formula	symmetry	system	theory	strain component in the direction normal to (001) [%]
Cd₂SSe	P-4m2	-0.8% equibiaxial strain in (001)	PBEsol	1.159
Hf₂Ge	I4/mcm	+0.75% equibiaxial strain in (001)	PBEsol	-0.437
ZnMg₂O₃	I4/mmm	+2.25% equibiaxial strain in (001)	PBEsol	-1.675
B₂NAs	P-4m2	+2% equibiaxial strain in (001)	r2SCAN	-0.914